Simulation summary

With dielectric-dependent r2SCAN hybrid on r2SCAN geometries, we obtain for the vacancy Frank partial in gallium arsenide [F4̄3m, #216] (Burgers vector 1/3⟨111⟩, line along ⟨110⟩, fault plane (111), core structure: 5/7 ring, with every atom fourfold, dipole array with cores 17 Å apart) (remark: not checked against measurements; the cell has little or no gap, so it may not be converged; an electronic state is unsure) a total energy per unit length of dislocation line, E_core + E_el + E_SF, As/Ga core average of 1.142 eV/Å.
Calculations on the perfect 60° dislocation in ZnSe [F-43m] (Burgers vector 1/2⟨110⟩, line along ⟨110⟩, glide plane (111), core structure: glide set, with a 5/7 ring and a single period, dipole array with cores 20 Å apart) with dielectric-dependent r2SCAN hybrid on r2SCAN geometries (remark: not checked against measurements) yield an E/L (core + elastic), Se/Zn core average of 0.958 eV/Å.
Calculations on the perfect dislocation of pure screw character in indium phosphide [F4̄3m, #216] (Burgers vector 1/2⟨110⟩, line along ⟨110⟩, core structure: shuffle set, in the middle of a six-membered ring, dipole array with cores 20 Å apart) with HSE06 on r2SCAN geometries (remark: not checked against measurements) yield a total dislocation energy per unit length, core plus elastic of 0.706 eV/Å.
With dielectric-dependent r2SCAN hybrid on r2SCAN geometries, we obtain for the screw-type threading dislocation in aluminum nitride [P6₃mc, #186] (Burgers vector [0001], line along [0001], core structure: double 6 ring, with bonds between like atoms, dipole array with cores 19 Å apart) (remark: not checked against measurements) a total dislocation energy per unit length, core plus elastic of 4.839 eV/Å.
With HSE06 on r2SCAN geometries, we obtain for the perfect dislocation of pure screw character in silicon carbide [F4̄3m, #216] (b = 1/2⟨110⟩, line direction ⟨110⟩, lowest-energy core found, periodic dislocation dipole, core separation 15 Å) (remark: not checked against measurements; a split core, whose energy depends on the cell; the lowest core is split in two, so its energy depends on the cell) a total dislocation energy per unit length, core plus elastic of 1.920 eV/Å.
Calculations on the 60° dislocation with Burgers vector 1/2⟨110⟩ in gold [Fm3̄m, #225] (dislocation with b = 1/2⟨110⟩ lying along ⟨110⟩ in the (111) slip plane, periodic dipole model, 22 Å between cores) with RPBE on PBEsol geometries (remark: not checked against measurements) yield a total dislocation energy per unit length, core plus elastic of 0.226 eV/Å.
With HSE06 on r2SCAN geometries, we obtain for the 90° Shockley partial in AlSb [F-43m] (Burgers vector 1/6⟨112⟩, line along ⟨110⟩, glide plane (111), core structure: glide set, with the single-period reconstruction, dipole array with cores 21 Å apart) (remark: not checked against measurements; the cell has little or no gap, so it may not be converged; an electronic state is unsure) a total energy per unit length of dislocation line, E_core + E_el + E_SF, Al/Sb core average of 0.502 eV/Å.
Calculations on the vacancy Frank partial in carbon [Fd3̄m, #227] (Burgers vector 1/3⟨111⟩, line along ⟨110⟩, fault plane (111), core structure: 5/7 ring, with every atom fourfold, dipole array with cores 11 Å apart) with HSE06 on r2SCAN geometries (remark: not checked against measurements) yield an E_core + E_el + E_SF per unit length of dislocation of 3.941 eV/Å.
Calculations on the perfect screw dislocation in GaP [F-43m] (Burgers vector 1/2⟨110⟩, line along ⟨110⟩, core structure: glide set, reconstructed with a double period, dipole array with cores 19 Å apart) with dielectric-dependent r2SCAN hybrid on r2SCAN geometries (remark: not checked against measurements) yield a total dislocation energy per unit length, core plus elastic of 0.937 eV/Å.
Calculations on the 1/2⟨110⟩ dislocation with its line perpendicular to the Burgers vector in silver [Fm3̄m, #225] (dislocation with b = 1/2⟨110⟩ lying along ⟨112⟩ in the (111) slip plane, periodic dipole model, 25 Å between cores) with r2SCAN on PBEsol geometries (remark: not checked against measurements) yield a total dislocation energy per unit length, core plus elastic of 0.405 eV/Å.
Calculations on the vacancy Frank partial in zinc sulfide [F4̄3m, #216] (1/3⟨111⟩ partial dislocation, line along ⟨110⟩, fault in the (111) plane, core configuration of lowest energy found, periodic dipoles with 19 Å between cores) with dielectric-dependent r2SCAN hybrid on r2SCAN geometries (remark: not checked against measurements) yield a total energy per unit length of dislocation line, E_core + E_el + E_SF, S/Zn core average of 1.077 eV/Å.
With dielectric-dependent r2SCAN hybrid on r2SCAN geometries, we obtain for the Frank partial of interstitial type in Ge [Fd-3m] (Burgers vector 1/3⟨111⟩, line along ⟨110⟩, fault plane (111), core structure: 5/7 ring, with every atom fourfold, dipole array with cores 20 Å apart) (remark: not checked against measurements; the cell has little or no gap, so it may not be converged; an electronic state is unsure) an E_core + E_el + E_SF per unit length of dislocation of 0.973 eV/Å.
Calculations on the vacancy Frank partial in boron phosphide [F4̄3m, #216] (Burgers vector 1/3⟨111⟩, line along ⟨110⟩, fault plane (111), core structure: 5/7 ring, with every atom fourfold, dipole array with cores 13 Å apart) with HSE06 on r2SCAN geometries (remark: not checked against measurements; the cell has little or no gap, so it may not be converged; an electronic state is unsure) yield a total energy per unit length of dislocation line, E_core + E_el + E_SF, B/P core average of 2.323 eV/Å.
Calculations on the 1/2⟨111⟩ edge dislocation in W [Im-3m] (Burgers vector 1/2⟨111⟩, line along ⟨112⟩, glide plane (110), dipole array with cores 24 Å apart) with RPBE on PBEsol geometries (remark: not checked against measurements) yield a total dislocation energy per unit length, core plus elastic of 2.039 eV/Å.
With HSE06 on r2SCAN geometries, we obtain for the screw-type threading dislocation in gallium nitride [P6₃mc, #186] (b = [0001], u = [0001], lowest-energy core of those found, periodic array of dipoles, d_core–core = 18 Å) (remark: not checked against measurements) a total dislocation energy per unit length, core plus elastic of 3.655 eV/Å.
Calculations on the Lomer dislocation in aluminum [Fm3̄m, #225] (Burgers vector 1/2⟨110⟩, line along ⟨110⟩, glide plane (001), core structure: spread on (001), dipole array with cores 42 Å apart) with RPBE on PBEsol geometries (remark: not checked against measurements) yield a total dislocation energy per unit length, core plus elastic of 0.726 eV/Å.